DFT results

formula, space group, case, expt., theory, remark, result
Nb3Se4, No. 176, "(11-20) surface plane, outermost layer Se, subsurface Nb", -, DFT-r2SCAN, -, work function 4.99 eV
MgNi2Sn, Fm-3m, dilute Sb solute, -, DFT-r2SCAN, it replaces Sn, heat of solution at saturation 0.45 eV; change of volume 0.0 Å³ per solute atom
beta-Ga2O3, No. 12, nearest-neighbor In_{Ga}–C_{O} pair, -, PBE0, the host may rearrange around C_O–In_Ga(+2); the host may rearrange around C_O(+2), binding energy (positive if they attract) (C_O(+2) + In_Ga(0) → C_O–In_Ga(+2)) -0.09 eV
orthorhombic-I ZrO2, No. 61, "Cl_{O} defect, site 8c at 0.13 0.71 0.37", -, r2SCAN with HSE06 band edges, further charges may be stable, zero phonon line (hole capture at charge 0) 4.77 eV; relaxation energy (hole capture at charge 0) 0.76 eV; mean phonon energy (hole capture at charge 0) 66 meV; lower bound on the Huang Rhys factor (hole capture at charge 0) 11.6; classical barrier to nonradiative capture (hole capture at charge 0) 5.30 eV; emission peak if radiative (hole capture at charge 0) 4.01 eV
wurtzite-derived CdGeN2, -, "O_{N} defect, site 4a at 0.05 0.59 0.34, in equilibrium with the phases into which the crystal would decompose", -, r2SCAN with HSE06 band edges, -, formation energy with Fermi level in mid gap -0.66 eV
akimotoite (MgSiO3), No. 148, V_{Si} defect, -, r2SCAN with HSE06 band edges, further charges may be stable, unpaired electrons (charge -2) 2; unpaired electrons (charge -3) 1; unpaired electrons (charge -4) 0.00
KNaThF6, P-3, "(10-10) surface, ending in F over half a plane of Na and F", -, DFT-r2SCAN, -, computed gap at face 7.25 eV
chalcopyrite Ga2AsP, -, "(102) surface plane, outermost layer Ga2AsP, subsurface Ga2AsP", -, DFT-r2SCAN, -, outer atoms move out from slab middle (Ga) -0.43 Å; outer atoms move out from slab middle (P) 0.17 Å; outer atoms move out from slab middle (As) 0.26 Å
Hg2BeTe3, No. 36, Al_{Be} defect, -, DFT-HSE06, -, transition level above valence band (+1/0) 1.22 eV; transition level below conduction band (+1/0) 0.00 eV
Nb4RhPt3, No. 12, "(001) surface plane, outermost layer a half layer of Pt, subsurface Nb, Pt, Nb and Rh", -, DFT-r2SCAN, -, tensile surface stress averaged over directions 1.8 N/m
CaBi2O4, No. 12, O_{i} defect, -, r2SCAN with HSE06 band edges, -, emission width at 300 K (hole capture at charge -2) 0.48 eV
Si, -, "Si-vacancy-assisted migration of Si-site C, diamond-cubic, 1- charge state, unpaired electrons: 1", -, RPA+ on r2SCAN's orbitals, "r2SCAN's gap at that k-point is only 0.47 eV in one structure, and the RPA is unsure at small gaps; The program warned of lost_moment; this method missed its lab check", migration barrier (in all three dimensions) 2.70 eV
β-AgVO3, No. 8, "Sr_{Ag} defect, site 2a at 0.3 0 0.91, in equilibrium with the phases into which the crystal would decompose", -, r2SCAN with HSE06 band edges, further charges may be stable, formation energy with Fermi level in mid gap 0.80 eV
alpha-Fe2O3, No. 167, "(01-12) surface plane, outermost layer O, subsurface Fe", Fe2O3 (R-3c): mean surface energy = 1.357 J/m², r2SCAN+U, -, surface energy 1.32 J/m2
BaY2Te4, No. 62, "Zr_{Y} defect, site 4c at 0.08 0.25 0.9, in the growth that favours it most", -, r2SCAN+rVV10 with HSE06 band edges, further charges may be stable, formation energy with Fermi level in mid gap 0.04 eV
Si2N2O, Cmc21, F on O's site next to a vacancy of N, -, PBE0, F_O–v_N(0) can rearrange into a lower defect; F_O–v_N can rearrange into a lower defect, metastable transition level above valence band (+1/0) 2.52 eV